{"compound": "a parallel bilayer of ZrSe2 in AbC BcA stacking", "system": "sites lettered from the bottom, anions in capitals", "method": "HSE06-D3(BJ) on r2SCAN+rVV10 geometries", "remark": "not checked against measurements; sensitive to the layer spacing, which this method didn't relax", "energy relative to AbC AbC stacking [meV per unit cell]": 47.09}
{"compound": "parallel bilayer of SnSe2 midway between AbC AbC and AbC BcA stacking", "system": "sites lettered from the bottom, anions in capitals", "method": "optB86b-vdW", "remark": "not checked against measurements; sensitive to the choice of valence shells", "energy relative to AbC AbC stacking [meV per unit cell]": 35.79, "interlayer spacing between the facing atomic planes [Å]": 3.132}
{"compound": "parallel bilayer of PtSe2 midway between AbC AbC and AbC BcA stacking", "system": "sites lettered from the bottom, anions in capitals", "method": "optB86b-vdW", "remark": "not checked against measurements; sensitive to the choice of valence shells", "energy relative to AbC AbC stacking [meV per unit cell]": 57.97, "interlayer spacing between the facing atomic planes [Å]": 3.034}
{"compound": "parallel bilayer of PtSe2 on HfS2 midway between AbC AbC and AbC BcA stacking", "system": "sites lettered from the bottom, anions in capitals, strained to a common lattice", "method": "rev-vdW-DF2", "remark": "not checked against measurements; sensitive to the choice of valence shells", "energy relative to AbC AbC stacking [meV per unit cell]": 24.89, "interlayer spacing between the facing atomic planes [Å]": 3.123}
{"compound": "parallel bilayer of SnS2 on ZrS2 in AbC CaB stacking", "system": "sites lettered from the bottom, anions in capitals, strained to a common lattice", "method": "rev-vdW-DF2", "remark": "not checked against measurements; sensitive to the choice of valence shells", "energy relative to AbC AbC stacking [meV per unit cell]": 78.85, "interlayer spacing between the facing atomic planes [Å]": 3.542}
{"compound": "parallel bilayer of HfS2 on ZrS2 midway between AbC AbC and AbC BcA stacking", "system": "sites lettered from the bottom, anions in capitals, strained to a common lattice", "method": "r2SCAN+rVV10", "remark": "not checked against measurements", "energy relative to AbC AbC stacking [meV per unit cell]": 23.16, "interlayer spacing between the facing atomic planes [Å]": 3.163, "electrostatic potential step (vacuum above minus below) [mV]": 20.2}
{"compound": "parallel bilayer of SnSe2 on ZrSe2 with its upper layer shifted 5/12 of the cell's long diagonal from AbC CaB stacking", "system": "sites lettered from the bottom, anions in capitals, strained to a common lattice, AbC AbC is at 1/3", "method": "r2SCAN+rVV10", "remark": "not checked against measurements", "energy relative to AbC AbC stacking [meV per unit cell]": 11.19, "interlayer spacing between the facing atomic planes [Å]": 3.166, "electrostatic potential step (vacuum above minus below) [mV]": 1.9}
{"compound": "parallel bilayer of HfS2 in AbC CaB stacking", "system": "sites lettered from the bottom, anions in capitals", "method": "DFT (LDA)", "remark": "not checked against measurements", "energy relative to AbC AbC stacking [meV per unit cell]": 69.37, "interlayer spacing between the facing atomic planes [Å]": 3.369}